First-principles data

rhombohedral Co9MoTa2 (space group R3m, rhombohedral), +1.6% biaxial strain in the (0001) plane, other dimensions held / MACE-MPA-0 (machine-learned potential) / total energy per atom referenced to zero strain: 10.34 meV atom⁻¹ / avg. in-plane stress (+ = tension): 8.328 GPa
rhombohedral Na7Pt4Sb (space group R3m, rhombohedral), on the lattice of Pt4Bi7Sb / DFT-PBEsol / average DOS within approximately ±0.4 eV of the Fermi level: 0.320 states/eV per atom
HfGeSi2O8 (space group I-4m2) / DFT-PBE / orientationally averaged effective hole mass (harmonic average): 2.066 m_0
orthorhombic TiPbO2S (space group Pmm2, orthorhombic) / DFT-PBEsol / cell length a: 3.745 Å / cell parameter along the b axis: 4.873 Å / density: 6.664 g/cm^3 / average nearest-neighbor distance ⟨d_NN⟩: 2.114 Å / minimum first-shell coordination distance d_min of Ti: 1.736 Å / d_max from Ti to its first coordination shell: 1.923 Å
rhombohedral Al2AsSb (space group R3m, rhombohedral), -0.8% biaxial strain in the (0001) plane / DFT-r2SCAN (remark: doubtful: it includes the strain energy of another functional's geometry) / total energy per atom referenced to zero strain: -1.765 meV atom⁻¹
orthorhombic CuCoSi2 (space group Pmc2_1, orthorhombic), +1.5% biaxial strain in the (001) plane / DFT-PBEsol (remark: doubtful) / total energy per atom referenced to zero strain: 4.127 meV atom⁻¹
ZnSn3O4, two-dimensional (2D) nanosheet, +3% biaxial strain in its plane / HSE06@PBE (remark: doubtful) / ionization potential: 5.87 eV
rhombohedral PtKCsCl3Br3 (space group R3m, rhombohedral), on the lattice of CsRbPtCl3Br3 / HSE06@PBE / theoretical direct band gap: 2.815 eV
Cd4Hg2STe5 (space group P3m1), -1% uniaxial strain along [0001] / DFT-PBE / volume per atom: 34.6 Å³ per atom
tetragonal NiPt2Fe (space group P4/mmm, tetragonal) / DFT-PBEsol / net magnetic moment μ: 1.16 Bohr magnetons per atom
monoclinic GeSi5N8 (space group Pm, monoclinic), +1.2% biaxial strain in the (010) plane / DFT-PBEsol / orientationally averaged effective hole mass (harmonic average): 1.165 m_0 / avg. in-plane stress (+ = tension): 6.093 GPa
trigonal Sn3VS7Se (space group P3m1, trigonal) / r2SCAN+rVV10 / theoretical E_gap: 0.00 eV